Crystal & Space group & System & Theory & Remark & Result & experimental value \\
\hline
CuGaZr$_4$ & I422, #97 & - & PET-OMAD-S (machine-learned potential) & - & formation energy -0.29 eV/atom & - \\
LiTiRhGe & F-43m & on the lattice of LiHfRhGe & DFT-r2SCAN & - & mean distance to the nearest neighbour 2.676 Å; mean distance from the Ti site to its 8 nearest neighbours 2.676 Å & - \\
Cu$_2$Ga$_3$Sc & P6/mmm, #191 & - & DFT-PBEsol & without LO-TO splitting & highest zone-center phonon frequency 315 cm-1 & - \\
BaCuIn$_5$ & P4/mmm, #123 & - & DFT-HSE06 & without LO-TO splitting & highest zone-center phonon frequency 140 cm-1 & - \\
Ca$_3$Cu$_2$Mg & P4/mmm, #123 & (100) in-plane biaxial strain of -1% & DFT-HSE06 & - & lowest optical phonon at the zone centre (negative if imaginary) 67.60 cm⁻¹ & - \\
CHf$_2$In & R3m, #160 & - & HSEsol & - & calculated band gap 0.00 eV & CHf2In (211 MAX phase, P63/mmc): band gap = 0 eV (a metal, no gap) \\
Al$_2$CuLa & F$\bar{4}$3m, #216 & - & DFT-PBEsol & without LO-TO splitting & highest zone-center phonon frequency 258 cm-1 & - \\
AlIrNbTi & F$\bar{4}$3m, #216 & - & DFT-HSE06 & not the ground state; without LO-TO splitting & highest zone-center phonon frequency 318 cm-1 & - \\
Al$_3$In$_2$N$_5$ & R$\bar{3}$m, #166 & - & DFT-HSE06 & - & calculated smallest direct gap 3.623 eV & - \\
F$_5$V & Cc, #9 & at 0.5 GPa & r2SCAN+D3(BJ) & without LO-TO splitting & highest zone-center phonon frequency 847 cm-1 & - \\
Ga$_2$Ir$_2$Sc & I4/mmm, #139 & - & vdW-DF & without LO-TO splitting & highest zone-center phonon frequency 292 cm-1 & - \\
MgScTi & I4mm, #107 & - & HSEsol & - & calculated band gap 0.00 eV & - \\
ScHfN2 & R-3m & - & DFT-r2SCAN & - & volume 11.5 Å³/atom & - \\
MgRh$_2$ZnZr$_2$ & Imma, #74 & - & DFT (LDA) & doubtful: it includes the strain energy of another functional's geometry & energy of mixing from MgZrRh and ZnZrRh in the P4/nmm structure 2.064 meV/atom & - \\
AsCHf$_2$ & R3m, #160 & - & DFT-PBEsol & without LO-TO splitting & highest zone-center phonon frequency 556 cm-1 & - \\
As$_5$Ga$_4$In$_2$P & Pmm2, #25 & - & DFT-HSE06 & - & calculated band gap 1.01 eV & - \\
Ge$_8$Si$_5$Sn$_3$ & R3m, #160 & - & DFT-HSE06 & - & calculated smallest direct gap 0.319 eV & - \\
NaZnCl3 & R-3 & - & DFT-r2SCAN & - & mean electron effective mass 0.42 m_e & - \\
As$_4$Se$_3$ & R$\bar{3}$m, #166 & at 3 GPa & r2SCAN+D3(BJ) & - & lattice constant a 3.730 Å; lattice constant c 37.08 Å; density 5.983 g/cm³; mean distance to the nearest neighbour 2.594 Å; shortest distance from As to its first shell of neighbours 2.510 Å; longest distance from As to its first shell of neighbours 2.756 Å & - \\
hcp Pb & - & starting from the C2/m structure & DFT-PBEsol & - & density of states within about 0.2 eV of the Fermi level 0.535 states/eV per atom; mean Fermi velocity 11.93 10⁵ m/s; shear modulus (Hill average) 13.48 GPa; Young's modulus (Hill average) 37.01 GPa; Poisson's ratio (Hill average) 0.372; longitudinal speed of sound in a polycrystal 2.392 km/s & Pb (Fm-3m): shear modulus = 5.59 GPa (cast), Young's modulus = 16 GPa (thin rod), Poisson's ratio = 0.44 (cast), longitudinal speed of sound = 1960 m/s (bulk material) \\
C$_3$SiTi$_4$ & Pmm2, #25 & - & HISS+SOC & - & density of states within about 0.2 eV of the Fermi level 0.154 states/eV per atom & - \\
CaCo$_2$SiSn & I4mm, #107 & - & r2SCAN+rVV10 & - & density of states within about 0.2 eV of the Fermi level 0.370 states/eV per atom & - \\
Ag$_3$As$_6$C$_6$Co & P$\bar{3}$1m, #162 & - & DFT-r2SCAN & without LO-TO splitting & highest zone-center phonon frequency 1149 cm-1 & - \\
S$_2$Se$_4$TiZr$_2$ & P3m1, #156 & - & r2SCAN+D3(BJ) & - & lowest optical phonon at the zone centre (negative if imaginary) 22.32 cm⁻¹ & - \\